DFT results

Task: estimate the GGA-PBEsol result for the (100) surface of Sb4Se3Te3 (space group Immm) (8.5 Å film).
Answer: surface energy 0.29 J/m²

Q: What does HSE06 hybrid DFT give for a (001) slab of O5 Ru2 (space group C2/m, no. 12) (t_film = 9.7 Å) (remark: doubtful: it includes the strain energy of another functional's geometry)?
A: The surface energy is 0.44 J/m².